When tetragonal Th2KSb4Te2 (I4/mmm) is calculated with r2SCAN+rVV10, the formation enthalpy is -0.99 eV/atom.
When monoclinic stannous tungstate (Cc) is calculated with r2SCAN, the formation enthalpy is -1.97 eV/atom. In the lab, SnWO4 (phase not stated) shows a formation enthalpy of -1163 kJ/mol, or -2.009 eV/atom (298 K).
When tetragonal ThPCl (P4/nmm) is calculated with r2SCAN+rVV10, the formation enthalpy is -1.76 eV/atom.
When tetragonal ThInTe (P4/nmm) is calculated with r2SCAN+rVV10, the formation enthalpy is -0.97 eV/atom.
We ran r2SCAN on Li6Sb (R-3m) and found that its formation enthalpy is -0.40 eV/atom.
We ran r2SCAN on rhombohedral Pd2MgLu (R-3m) and found that its formation enthalpy is -0.81 eV/atom.
We ran r2SCAN+D4 on YBi2O3Cl3 (P21/m) and found that its formation enthalpy is -2.16 eV/atom.
When tetragonal TiCa2GeN4 (I-4) is calculated with r2SCAN, the formation enthalpy is -1.15 eV/atom.
We ran r2SCAN on Hf2TiCS2 (R3m) and found that its formation enthalpy is -1.53 eV/atom.
When Re2BeAlSi2 (P4mm) is calculated with r2SCAN, the formation enthalpy is -0.33 eV/atom.
When CsTaO3 (P4/nmm) is calculated with r2SCAN, the formation enthalpy is -2.76 eV/atom.
We ran r2SCAN+rVV10 on orthorhombic HgBaGeSe4 (Ama2) and found that its formation enthalpy is -0.95 eV/atom.
We ran r2SCAN on Ca2RhBN2 (P4/mmm) and found that its formation enthalpy is -0.97 eV/atom.
We ran r2SCAN+D4 on monoclinic ZrPO3N (C2/m) and found that its formation enthalpy is -2.65 eV/atom.
When TlAsS2 (Cc) is calculated with r2SCAN+rVV10, the formation enthalpy is -0.31 eV/atom.
When KBaP (P-62m) is calculated with r2SCAN, the formation enthalpy is -0.83 eV/atom.
When monoclinic TiLiKO3 (C2/c) is calculated with HSE06, the formation enthalpy is -2.63 eV/atom.
We ran HSE06+D3 on triclinic C6H6N4 (P-1) and found that its formation enthalpy is -0.04 eV/atom.
We ran r2SCAN on monoclinic Cu3KSe2 (C2/m) and found that its formation enthalpy is -0.52 eV/atom.
When tetragonal lithium indium oxide is calculated with optB86b-vdW, the formation enthalpy is -1.86 eV/atom.
We ran r2SCAN on monoclinic Li3PH5B (Cm) and found that its formation enthalpy is -0.43 eV/atom.
We ran r2SCAN+rVV10 on orthorhombic TaCaNaSe2S2 (Pnma) and found that its formation enthalpy is -1.44 eV/atom.
When monoclinic Hg3SO4 (P2/c) is calculated with r2SCAN+rVV10, the formation enthalpy is -0.90 eV/atom.
We ran r2SCAN on rhombohedral KCdN3O6 (R3) and found that its formation enthalpy is -0.70 eV/atom.
When tetragonal Ga4Sr (I4/mmm) is calculated with r2SCAN, the formation enthalpy is -0.48 eV/atom.
When hexagonal AgPt (P-6m2) is calculated with r2SCAN, the formation enthalpy is -0.07 eV/atom.
We ran r2SCAN on hexagonal Pd9SrAs2P3 (P6_3/mmc) and found that its formation enthalpy is -0.58 eV/atom.
We ran r2SCAN+rVV10 on orthorhombic PdK2P2 (Cmcm) and found that its formation enthalpy is -0.43 eV/atom.
We ran r2SCAN+rVV10 on triclinic ordered Rb0.5Na0.5PO3 (P1) and found that its formation enthalpy is -2.43 eV/atom.
We ran PBE on rhombohedral InCdPt (R-3m) and found that its formation enthalpy is -0.36 eV/atom.
When tetragonal Cs2HF2Br (P4/mmm) is calculated with r2SCAN, the formation enthalpy is -2.26 eV/atom.
We ran r2SCAN+rVV10 on rhombohedral perovskite mercury titanate (R-3c) and found that its formation enthalpy is -2.16 eV/atom.